First-principles data

crystal & case & functional & remark & ⁷¹Ga quadrupolar coupling constant C_Q [MHz] & electric field gradient asymmetry parameter \\
\hline
a-InGaZnO$_4$ at a low density of 5.24 g/cm³ & Ga atom (bonded to 4 O; 3.40 Å from the defect) at interstitial H (charge +1; as a hydroxyl; nearest metals In at 2.4 Å, In at 2.6 Å, Ga at 2.9 Å, Ga at 3.0 Å and Zn at 3.2 Å) & r²SCAN & such values missed their lab check; a learned potential made the glass & 23.9 & 0.88 \\